First-principles data

Crystal & Symmetry & Case & Method & Result \\
\hline
TaNi2Ga & #123 & on the lattice of VNi2Ga & r²SCAN & ρ_0λ within the basal plane 5.997 10⁻¹⁶ Ω m²; product of resistivity and electron mean free path along the c direction 8.741 10⁻¹⁶ Ω m² \\
MgLaAg2Cu2 & #164 & - & r²SCAN & atomic volume 19.8 Å^3/atom \\